Simulation summary

[LDA on r2SCAN+rVV10 geometries] short-circuited W(110)/Pca2_1-Hf0.5Zr0.5O2(001)/W(110) heterostructure, 8 cation layers thick, ordered alloy, bcc W strained to match the film, abrupt single-domain model, polarization referenced to cubic fluorite, 1/2 O added per outermost cation at the top interface (remark: not checked against measurements): difference in electron barrier height averaged over both contacts (upward minus downward polarisation) = -0.28 eV, energy of the up-polarized state relative to the down-polarized state = -0.12 J/m^2
[PBEsol on r2SCAN+rVV10 geometries] ferroelectric o-phase (Pca21) Hf0.5Zr0.5O2 (001) layer between two grounded Ti-terminated TiN (111) contacts, 8 cation planes thick, ordered alloy, rock-salt TiN strained to fit the film, abrupt single-domain model, polarization counted from cubic fluorite, with 1/2 O added for each outermost cation at its top interface (remark: not checked against measurements): difference in electron barrier height averaged over both contacts (upward minus downward polarisation) = 0.05 eV, energy of the up-polarized state relative to the down-polarized state = 0.17 J/m^2
[PBEsol on r2SCAN+rVV10 geometries] short-circuited Ru(0001)/Pca2_1-Hf0.5Zr0.5O2(111)/Ru(0001) heterostructure, 6 cation planes thick, ordered alloy, hcp Ru strained to fit the film, abrupt single-domain model, polarization counted from cubic fluorite, with Al in place of all the outermost cations and 1/2 O removed for each outermost cation at its top interface (remark: not checked against measurements): difference in electron barrier height averaged over both contacts (upward minus downward polarisation) = -0.13 eV, energy of the up-polarized state relative to the down-polarized state = -0.18 J/m^2